Simulation summary

* substitutional magnesium on an iridium site in a-Ir₄₅Ta₅₅, mean over sites: RPBE on r2SCAN geometries (remark: the same calculation in r2SCAN missed its lab check; a learned potential made the glass; only 1 site gave a value; sites were chosen for an easy hop of the host's atom) activation energy of the vacancy hop relative to Ir's own (barrier difference less binding) 0.00 eV
* substitutional gold on an iridium site in a-Ir₄₅Ta₅₅, mean over sites: RPBE on r2SCAN geometries (remark: the same calculation in r2SCAN missed its lab check; a learned potential made the glass; only 2 sites gave a value; sites were chosen for an easy hop of the host's atom) activation energy of the vacancy hop relative to Ir's own (barrier difference less binding) -0.42 eV